Computed values

Formula  Space group  System  Method  Remark  Effective mass of electrons [m_0]
Sn3Sb6Te11Se  Cm  -  LDA  doubtful: the gap is so narrow that the bands may be inverted  0.13
Sr3AsSb  Pmmn  -  PBEsol  -  0.42
Ba₂PbF₆  Immm  -  PBEsol  -  0.95
SrAg2Te2  C2/c  -  r2SCAN  -  0.23
Hg3In2GaTe3I3  P31m  -  rVV10  -  0.13
MgZnPb₆S₆Se₂  Imm2  -  HSEsol  -  0.28
AlGa₃TeSeS₂  Cm  -  rev-vdW-DF2  doubtful  0.35
BSe  Fmm2  sheet, 3 layers  revTPSS  doubtful  0.30
BaScAgS2Se  Cmcm  -  vdW-DF-C09  -  0.87
Cs5CuSb2  R-3m  -  LDA  -  0.18
FeWO₄Cl  P4/nmm  2D slab, 2L  vdW-DF-cx  not the ground state  1.20
Ra₄Mg₄Sb₃PH₄  P3m1  -  PBEsol  -  0.35